Calculations on gaseous LaCp3 (name: tris(cyclopentadienyl)lanthanum) with binary-encounter-Bethe (BEB) theory on G0W0 levels//ωB97X-D3(BJ) (remark: not checked against measurements) yield a total electron-impact ionization cross section at 50 eV of 41.4 Å², a total electron-impact ionization cross section at 70 eV of 43.1 Å², a total electron-impact ionization cross section at 100 eV of 41.3 Å², a total electron-impact ionization cross section at 200 eV of 32.1 Å², a total electron-impact ionization cross section at 500 eV of 18.6 Å² and a total electron-impact ionization cross section at 1000 eV of 11.2 Å². With binary-encounter-Bethe (BEB) theory on G0W0 levels//ωB97X-D3(BJ), we obtain for gaseous GaMe2(PH3) (name: dimethyl(phosphine)gallium) (remark: not checked against measurements) a total electron-impact ionization cross section at 50 eV of 15.5 Å², a total electron-impact ionization cross section at 70 eV of 15.8 Å², a total electron-impact ionization cross section at 100 eV of 15.0 Å², a total electron-impact ionization cross section at 200 eV of 11.7 Å², a total electron-impact ionization cross section at 500 eV of 6.88 Å² and a total electron-impact ionization cross section at 1000 eV of 4.23 Å². Calculations on gaseous ZrHCl (name: chlorohydridozirconium) with binary-encounter-Bethe (BEB) theory on G0W0 levels//ωB97X-D3(BJ) (remark: not checked against measurements) yield a total electron-impact ionization cross section at 50 eV of 10.0 Å², a total electron-impact ionization cross section at 70 eV of 10.0 Å², a total electron-impact ionization cross section at 100 eV of 9.38 Å², a total electron-impact ionization cross section at 200 eV of 7.06 Å², a total electron-impact ionization cross section at 500 eV of 3.99 Å² and a total electron-impact ionization cross section at 1000 eV of 2.38 Å². Calculations on gaseous FeCpMe(CO)2 (name: dicarbonyl(cyclopentadienyl)(methyl)iron) with binary-encounter-Bethe (BEB) theory on Hartree-Fock orbitals with an ωB97M-V threshold (remark: not checked against measurements) yield a total electron-impact ionization cross section at 50 eV of 19.0 Å², a total electron-impact ionization cross section at 70 eV of 20.9 Å², a total electron-impact ionization cross section at 100 eV of 21.1 Å², a total electron-impact ionization cross section at 200 eV of 17.9 Å², a total electron-impact ionization cross section at 500 eV of 11.1 Å² and a total electron-impact ionization cross section at 1000 eV of 6.87 Å². Calculations on gaseous RuCp(allyl) (name: (allyl)(cyclopentadienyl)ruthenium) with binary-encounter-Bethe (BEB) theory on G0W0 levels//ωB97X-D3(BJ) (remark: not checked against measurements) yield a total electron-impact ionization cross section at 50 eV of 27.6 Å², a total electron-impact ionization cross section at 70 eV of 28.6 Å², a total electron-impact ionization cross section at 100 eV of 27.6 Å², a total electron-impact ionization cross section at 200 eV of 21.7 Å², a total electron-impact ionization cross section at 500 eV of 12.6 Å² and a total electron-impact ionization cross section at 1000 eV of 7.64 Å². Calculations on gaseous VBr (name: vanadium monobromide) with binary-encounter-Bethe (BEB) theory on G0W0 levels//ωB97X-D3(BJ) (remark: not checked against measurements) yield a total electron-impact ionization cross section at 50 eV of 9.28 Å², a total electron-impact ionization cross section at 70 eV of 9.41 Å², a total electron-impact ionization cross section at 100 eV of 8.95 Å², a total electron-impact ionization cross section at 200 eV of 6.99 Å², a total electron-impact ionization cross section at 500 eV of 4.10 Å² and a total electron-impact ionization cross section at 1000 eV of 2.49 Å². With binary-encounter-Bethe (BEB) theory on G0W0 levels//ωB97X-D3(BJ), we obtain for gaseous Zn(MeCp) (name: (methylcyclopentadienyl)zinc) (remark: not checked against measurements) a total electron-impact ionization cross section at 50 eV of 17.1 Å², a total electron-impact ionization cross section at 70 eV of 18.0 Å², a total electron-impact ionization cross section at 100 eV of 17.6 Å², a total electron-impact ionization cross section at 200 eV of 14.3 Å², a total electron-impact ionization cross section at 500 eV of 8.75 Å² and a total electron-impact ionization cross section at 1000 eV of 5.45 Å². With binary-encounter-Bethe (BEB) theory on G0W0 levels//ωB97X-D3(BJ), we obtain for gaseous BaMe2 (name: dimethylbarium) (remark: not checked against measurements; too low, as an outer core shell is left out) a total electron-impact ionization cross section at 50 eV of 14.6 Å², a total electron-impact ionization cross section at 70 eV of 14.2 Å², a total electron-impact ionization cross section at 100 eV of 12.9 Å², a total electron-impact ionization cross section at 200 eV of 9.35 Å², a total electron-impact ionization cross section at 500 eV of 5.13 Å² and a total electron-impact ionization cross section at 1000 eV of 3.02 Å². Calculations on gaseous Mo(C2H4)(CO)4 (name: tetracarbonyl(ethylene)molybdenum) with binary-encounter-Bethe (BEB) theory on G0W0 levels//ωB97X-D3(BJ) (remark: not checked against measurements) yield a total electron-impact ionization cross section at 50 eV of 22.1 Å², a total electron-impact ionization cross section at 70 eV of 23.9 Å², a total electron-impact ionization cross section at 100 eV of 23.7 Å², a total electron-impact ionization cross section at 200 eV of 19.5 Å², a total electron-impact ionization cross section at 500 eV of 11.8 Å² and a total electron-impact ionization cross section at 1000 eV of 7.25 Å². Calculations on gaseous TiCp(NMe2) (name: (cyclopentadienyl)(dimethylamido)titanium) with binary-encounter-Bethe (BEB) theory on G0W0 levels//ωB97X-D3(BJ) (remark: not checked against measurements) yield a total electron-impact ionization cross section at 50 eV of 25.0 Å², a total electron-impact ionization cross section at 70 eV of 26.1 Å², a total electron-impact ionization cross section at 100 eV of 25.3 Å², a total electron-impact ionization cross section at 200 eV of 19.9 Å², a total electron-impact ionization cross section at 500 eV of 11.7 Å² and a total electron-impact ionization cross section at 1000 eV of 7.08 Å². With binary-encounter-Bethe (BEB) theory on G0W0 levels//ωB97X-D3(BJ), we obtain for gaseous GaH2 (name: gallium dihydride) (remark: not checked against measurements) a total electron-impact ionization cross section at 50 eV of 4.49 Å², a total electron-impact ionization cross section at 70 eV of 4.55 Å², a total electron-impact ionization cross section at 100 eV of 4.31 Å², a total electron-impact ionization cross section at 200 eV of 3.45 Å², a total electron-impact ionization cross section at 500 eV of 2.19 Å² and a total electron-impact ionization cross section at 1000 eV of 1.41 Å². Calculations on gaseous PbBr (name: lead monobromide) with binary-encounter-Bethe (BEB) theory on G0W0 levels//ωB97X-D3(BJ) (remark: not checked against measurements; too low, as an outer core shell is left out) yield a total electron-impact ionization cross section at 50 eV of 9.91 Å², a total electron-impact ionization cross section at 70 eV of 9.50 Å², a total electron-impact ionization cross section at 100 eV of 8.51 Å², a total electron-impact ionization cross section at 200 eV of 6.02 Å², a total electron-impact ionization cross section at 500 eV of 3.24 Å² and a total electron-impact ionization cross section at 1000 eV of 1.89 Å². With binary-encounter-Bethe (BEB) theory on G0W0 levels//ωB97X-D3(BJ), we obtain for gaseous AlMe(nBu) (name: butyl(methyl)aluminium) (remark: not checked against measurements) a total electron-impact ionization cross section at 50 eV of 18.5 Å², a total electron-impact ionization cross section at 70 eV of 19.1 Å², a total electron-impact ionization cross section at 100 eV of 18.1 Å², a total electron-impact ionization cross section at 200 eV of 13.9 Å², a total electron-impact ionization cross section at 500 eV of 7.90 Å² and a total electron-impact ionization cross section at 1000 eV of 4.73 Å². Calculations on gaseous Ru(CO)4(py) (name: tetracarbonyl(pyridine)ruthenium) with binary-encounter-Bethe (BEB) theory on Hartree-Fock orbitals with an ωB97M-V threshold (remark: not checked against measurements) yield a total electron-impact ionization cross section at 50 eV of 23.9 Å², a total electron-impact ionization cross section at 70 eV of 26.3 Å², a total electron-impact ionization cross section at 100 eV of 26.5 Å², a total electron-impact ionization cross section at 200 eV of 22.2 Å², a total electron-impact ionization cross section at 500 eV of 13.6 Å² and a total electron-impact ionization cross section at 1000 eV of 8.40 Å². With binary-encounter-Bethe (BEB) theory on G0W0 levels//ωB97X-D3(BJ), we obtain for gaseous ScS (name: scandium monosulfide) (remark: not checked against measurements) a total electron-impact ionization cross section at 50 eV of 10.1 Å², a total electron-impact ionization cross section at 70 eV of 9.81 Å², a total electron-impact ionization cross section at 100 eV of 8.98 Å², a total electron-impact ionization cross section at 200 eV of 6.61 Å², a total electron-impact ionization cross section at 500 eV of 3.68 Å² and a total electron-impact ionization cross section at 1000 eV of 2.19 Å². Calculations on gaseous CoCp(CO)(thf) (name: carbonyl(cyclopentadienyl)(tetrahydrofuran)cobalt) with binary-encounter-Bethe (BEB) theory on Hartree-Fock orbitals with an ωB97M-V threshold (remark: not checked against measurements; its ionization threshold is unsure; a ground state's spin is unsure) yield a total electron-impact ionization cross section at 50 eV of 24.2 Å², a total electron-impact ionization cross section at 70 eV of 26.5 Å², a total electron-impact ionization cross section at 100 eV of 26.6 Å², a total electron-impact ionization cross section at 200 eV of 22.3 Å², a total electron-impact ionization cross section at 500 eV of 13.7 Å² and a total electron-impact ionization cross section at 1000 eV of 8.48 Å². Calculations on gaseous AlMe(SiMe3) (name: methyl(trimethylsilyl)aluminium) with binary-encounter-Bethe (BEB) theory on G0W0 levels//ωB97X-D3(BJ) (remark: not checked against measurements) yield a total electron-impact ionization cross section at 50 eV of 20.6 Å², a total electron-impact ionization cross section at 70 eV of 20.9 Å², a total electron-impact ionization cross section at 100 eV of 19.6 Å², a total electron-impact ionization cross section at 200 eV of 14.7 Å², a total electron-impact ionization cross section at 500 eV of 8.30 Å² and a total electron-impact ionization cross section at 1000 eV of 4.95 Å². With binary-encounter-Bethe (BEB) theory on G0W0 levels//ωB97X-D3(BJ), we obtain for gaseous SiMe2(nBu) (name: butyldimethylsilicon) (remark: not checked against measurements) a total electron-impact ionization cross section at 50 eV of 21.6 Å², a total electron-impact ionization cross section at 70 eV of 22.4 Å², a total electron-impact ionization cross section at 100 eV of 21.4 Å², a total electron-impact ionization cross section at 200 eV of 16.5 Å², a total electron-impact ionization cross section at 500 eV of 9.43 Å² and a total electron-impact ionization cross section at 1000 eV of 5.66 Å². Calculations on gaseous GaMe(SMe) (name: (methanethiolato)(methyl)gallium) with binary-encounter-Bethe (BEB) theory on G0W0 levels//ωB97X-D3(BJ) (remark: not checked against measurements) yield a total electron-impact ionization cross section at 50 eV of 13.8 Å², a total electron-impact ionization cross section at 70 eV of 14.1 Å², a total electron-impact ionization cross section at 100 eV of 13.4 Å², a total electron-impact ionization cross section at 200 eV of 10.5 Å², a total electron-impact ionization cross section at 500 eV of 6.24 Å² and a total electron-impact ionization cross section at 1000 eV of 3.85 Å². With binary-encounter-Bethe (BEB) theory on G0W0 levels//ωB97X-D3(BJ), we obtain for gaseous SnMe3(Me-amd) (name: (N,N'-dimethylacetamidinato)trimethyltin) (remark: not checked against measurements) a total electron-impact ionization cross section at 50 eV of 29.3 Å², a total electron-impact ionization cross section at 70 eV of 30.5 Å², a total electron-impact ionization cross section at 100 eV of 29.3 Å², a total electron-impact ionization cross section at 200 eV of 22.9 Å², a total electron-impact ionization cross section at 500 eV of 13.2 Å² and a total electron-impact ionization cross section at 1000 eV of 7.95 Å². With binary-encounter-Bethe (BEB) theory on G0W0 levels//ωB97X-D3(BJ), we obtain for gaseous Mo(NtBu)2(NMe2)2 (name: bis(tert-butylimido)bis(dimethylamido)molybdenum) (remark: not checked against measurements) a total electron-impact ionization cross section at 50 eV of 49.9 Å², a total electron-impact ionization cross section at 70 eV of 52.5 Å², a total electron-impact ionization cross section at 100 eV of 50.8 Å², a total electron-impact ionization cross section at 200 eV of 40.0 Å², a total electron-impact ionization cross section at 500 eV of 23.4 Å² and a total electron-impact ionization cross section at 1000 eV of 14.1 Å². With binary-encounter-Bethe (BEB) theory on G0W0 levels//ωB97X-D3(BJ), we obtain for gaseous FeCpMe(CO) (name: carbonyl(cyclopentadienyl)(methyl)iron) (remark: not checked against measurements) a total electron-impact ionization cross section at 50 eV of 20.5 Å², a total electron-impact ionization cross section at 70 eV of 22.1 Å², a total electron-impact ionization cross section at 100 eV of 21.9 Å², a total electron-impact ionization cross section at 200 eV of 18.2 Å², a total electron-impact ionization cross section at 500 eV of 11.1 Å² and a total electron-impact ionization cross section at 1000 eV of 6.88 Å².